First-principles data

At the r2SCAN+U level, the rubidium sodium manganese fluoride Rb2NaMnF6 (I4/mmm, #139) shows an electron mass (in the ab plane) of 3.6 m_e.